Simulation summary

| compound | symmetry | system | method | remark | result |
|---|---|---|---|---|---|
| HZO | Pc | H–W complex (H(i)–W(Hf)), polar orthorhombic phase, Hf and Zr in alternate (001) planes, charge 0, spin 1/2, about C1 symmetry, nucleus: O with 1 W at 2.05 Å, 1 H at 2.06 Å, 1 Hf at 2.09 Å and 1 Zr at 2.21 Å, 2.05 Å from the atom with the most spin | PBEsol on HSE06 geometries | - | isotropic ¹⁷O HFCC 3.59 MHz; anisotropic ¹⁷O hyperfine coupling constant b (A∥ = a + 2b) -6.16 MHz; ¹⁷O C_Q -2.99 MHz; local spin population from Voronoi analysis 0.049 electrons |
| hexagonal lanthanum oxide | - | Sn on the La site (Sn(La)), charge 0, spin 1/2, about C3v symmetry, nucleus: O with 4 La at 2.36 to 2.47 Å, 3.95 Å from the atom with the most spin | hybrid DFT (HSE06) | this charge is never the stable one | isotropic ¹⁷O HFCC -3.01 MHz; anisotropic ¹⁷O hyperfine coupling constant b (A∥ = a + 2b) -1.69 MHz; ¹⁷O C_Q -0.45 MHz; nuclear quadrupole coupling asymmetry η 0.00; local spin population from Voronoi analysis 0.021 electrons; p-orbital spin population in the atom's PAW sphere 0.008 electrons |